crystal	case	functional	remark	quadrupole coupling C_Q of ¹⁷O [MHz]
amorphous In-Zn-O with In:Zn = 1:2	O atom (bonded to 4 Zn at 1.92 to 2.00 Å), undefected host, quenched structure no. 3	LAK on r2SCAN geometries	such values missed their lab check; a learned potential made the glass	0.64